Computed values

We ran r²SCAN on Fe2Co3Pt3 [Pmmm] and found that its absolute local spin moment on Fe including SOC is 3.28 μB, its absolute local spin moment on Pt including SOC is 0.37 μB and its net spin moment μS from a spin-orbit calculation is 13.23 μB per formula unit.
When Ni6PdPt3 [P21/m] is calculated with r²SCAN, the absolute local spin moment on Pd including SOC is 0.29 μB, the absolute local spin moment on Pt including SOC is 0.37 μB and the net spin moment μS from a spin-orbit calculation is 6.55 μB per formula unit.
When RbLiReBr6 [P-31c] is calculated with r²SCAN+rVV10, the absolute local spin moment on Re including SOC is 1.92 μB.
When Fe2HfSb [P6_3/mmc] is calculated with r²SCAN, the absolute local spin moment on Fe including SOC is 2.18 μB and the absolute local spin moment on Hf including SOC is 0.16 μB.
When Mn2TaAl [P4/mmm] is calculated with r²SCAN, the absolute local spin moment on Mn including SOC is 3.02 μB, the absolute local spin moment on Ta including SOC is 0.76 μB and the net spin moment μS from a spin-orbit calculation is 4.70 μB per formula unit.
When Rb2Np2ZrS6 [C2/m] is calculated with r²SCAN+rVV10, the absolute local spin moment on Np including SOC is 3.44 μB and the net spin moment μS from a spin-orbit calculation is 7.74 μB per formula unit.
When Ba3MnNpS6 [R-3c] is calculated with r²SCAN+rVV10, the absolute local spin moment on Mn including SOC is 4.28 μB and the absolute local spin moment on Np including SOC is 2.81 μB.
We ran r²SCAN+rVV10 on Cs2NpO2Se2 [C2/m] and found that its absolute local spin moment on Np including SOC is 0.88 μB.
We ran r²SCAN+U on BaCuOsO5 [C2/c] and found that its absolute local spin moment on Os including SOC is 0.21 μB.
When NaOsO3 [Pnma] is calculated with r²SCAN, the absolute local spin moment on Os including SOC is 0.98 μB.
When FePt7Cu4 [C2/m] is calculated with r²SCAN, the absolute local spin moment on Fe including SOC is 3.48 μB and the net spin moment μS from a spin-orbit calculation is 4.70 μB per formula unit.
We ran r²SCAN on Ti2CrCoIr2Ga2 [P-4m2] and found that its absolute local spin moment on Cr including SOC is 2.70 μB, its absolute local spin moment on Co including SOC is 1.60 μB and its net spin moment μS from a spin-orbit calculation is 0.99 μB per formula unit.
We ran r²SCAN on Sr3IrAu [C2/m] and found that its absolute local spin moment on Ir including SOC is 0.17 μB.
We ran r²SCAN on BaVTeO6 [P-31c] and found that its absolute local spin moment on V including SOC is 0.77 μB.
When Rh2CoSn [I4/mmm] is calculated with r²SCAN, the absolute local spin moment on Rh including SOC is 0.38 μB, the absolute local spin moment on Co including SOC is 2.12 μB and the net spin moment μS from a spin-orbit calculation is 2.74 μB per formula unit.
We ran r²SCAN on FeCuSb4 [P2/m] and found that its absolute local spin moment on Fe including SOC is 1.95 μB.
We ran r²SCAN on FeCo2Pt [I-4m2] and found that its absolute local spin moment on Fe including SOC is 3.12 μB, its absolute local spin moment on Co including SOC is 1.99 μB, its absolute local spin moment on Pt including SOC is 0.36 μB and its net spin moment μS from a spin-orbit calculation is 7.07 μB per formula unit.
We ran r²SCAN on Pu4Sb2AsN2 [C2/m] and found that its absolute local spin moment on N including SOC is 0.23 μB.
We ran r²SCAN on Zr4Au3In [P4/mmm] and found that its absolute local spin moment on Zr including SOC is 0.38 μB.
When La3Mn4Sn4 [Immm] is calculated with r²SCAN, the absolute local spin moment on Mn including SOC is 4.04 μB.
We ran r²SCAN+U on Tl2MnVF6 [Fm-3m] and found that its absolute local spin moment on Mn including SOC is 4.27 μB, its absolute local spin moment on V including SOC is 2.26 μB and its net spin moment μS from a spin-orbit calculation is 2.00 μB per formula unit.
We ran r²SCAN+rVV10 on USbTe [P4/nmm] and found that its absolute local spin moment on U including SOC is 2.44 μB and its net spin moment μS from a spin-orbit calculation is 2.58 μB per formula unit.
When CrIrPt [I4mm] is calculated with r²SCAN, the absolute local spin moment on Cr including SOC is 2.43 μB.
When FeRh5Pt2 [I4/mmm] is calculated with r²SCAN, the absolute local spin moment on Fe including SOC is 3.39 μB and the absolute local spin moment on Rh including SOC is 0.29 μB.